{"formula": "CuMnTiS4", "sg": "Imma, orthorhombic", "xc": "r2SCAN meta-GGA", "total magnetic moment per atom [μ_B/atom]": 0.57}